First-principles data

Crystal, Space group, System, Functional, Result
B2 AlPd, -, +3.38% [110]/[001] shear strain, PBEsol, minimum optical phonon frequency ω_min at the Γ point (imaginary modes negative) 215.9 1/cm
CsCuK4O2S, "P4/mmm, #123", with the lattice vectors of RbK4CuO2S, MACE-MPA-0 (machine-learned potential), minimum optical phonon frequency ω_min at the Γ point (imaginary modes negative) 28.81 1/cm
AlGa2InS4Se2, "P1, #1", "ε_[010] = +2.4%, uniaxial", r2SCAN, minimum optical phonon frequency ω_min at the Γ point (imaginary modes negative) 46.71 1/cm
BaRh2Sb, "R-3m, #166", -, r2SCAN, minimum optical phonon frequency ω_min at the Γ point (imaginary modes negative) 55.77 1/cm; phonon-limited basal-plane resistivity at 300 K 23.48 μΩ·cm; phonon-limited resistivity along the c axis at 300 K 188.7 μΩ·cm; λe-ph 0.330; electronic mean free path at T = 300 K 6.818 nm